Calculated properties

| formula | space group | case | method | result |
|---|---|---|---|---|
| CoAu5 | P4/mmm | +1.5% biaxial strain in the (001) plane, other dimensions held | EAM (force field) | total energy per atom referenced to zero strain 7.700 meV atom⁻¹; average in-plane stress (σ$_{xx}$ + σ$_{yy}$)/2 (tensile > 0) 4.937 GPa |
| trigonal Se | P3$_{1}$21 | +4.5% uniaxial strain along [11-20], other dimensions held | r²SCAN+D3(BJ) | total energy per atom referenced to zero strain 2.692 meV atom⁻¹; uniaxial stress (+ tensile, − compressive) 0.738 GPa |
| GaAl3As2P2 | Pm | -4.5% uniaxial strain along [010], other dimensions held | SevenNet-0+D3(BJ) (machine-learned potential) | total energy per atom referenced to zero strain 17.52 meV atom⁻¹; uniaxial stress (+ tensile, − compressive) -5.846 GPa |
| Cd$_{4}$KRbCs$_{2}$P$_{4}$ | C2/m | +1% biaxial strain in the (010) plane | DFT-PBEsol | total energy per atom referenced to zero strain 0.979 meV atom⁻¹; average in-plane stress (σ$_{xx}$ + σ$_{yy}$)/2 (tensile > 0) 0.621 GPa |
| Ti$_{3}$Sr$_{2}$BaO$_{9}$ | P4/mmm | +3% biaxial strain in the (100) plane | DFT-PBEsol | total energy per atom referenced to zero strain 22.38 meV atom⁻¹; average in-plane stress (σ$_{xx}$ + σ$_{yy}$)/2 (tensile > 0) 9.610 GPa |
| rock-salt YN | Fm$\bar{3}$m | -0.8% biaxial strain in the (110) plane | DFT-PBEsol | total energy per atom referenced to zero strain 2.250 meV atom⁻¹; average in-plane stress (σ$_{xx}$ + σ$_{yy}$)/2 (tensile > 0) -3.129 GPa |
| InAgTe$_{2}$ | P3m1 | +1.6% biaxial strain in the (0001) plane | MACE-MPA-0 (machine-learned potential) | total energy per atom referenced to zero strain 3.288 meV atom⁻¹; average in-plane stress (σ$_{xx}$ + σ$_{yy}$)/2 (tensile > 0) 0.913 GPa |
| In4Ga2Te3Se3 | P3m1 | -2.4% biaxial strain in the (0001) plane | rev-vdW-DF2 | total energy per atom referenced to zero strain 8.915 meV atom⁻¹; average in-plane stress (σ$_{xx}$ + σ$_{yy}$)/2 (tensile > 0) -1.883 GPa |